DFT results

[r2SCAN shifted to the HSE06 gap] AgPdInO4 (Imma, no. 74): RI (long-wavelength limit) = 2.71, optical dielectric constant = 7.37, index of refraction at 589 nm = 3.61, Δn(λ → ∞) = 0.035, 589 nm birefringence = 0.456, absorption threshold for vertical transitions at α = 1 μm⁻¹ = 1.99 eV
[r2SCAN+U] ZnCo3(P2O7)2 (P2_1/c, no. 14): mean Zn Bader volume = 10.5 Å³, mean Co Bader volume = 9.3 Å³, mean P Bader volume = 2.8 Å³, mean O Bader volume = 13.2 Å³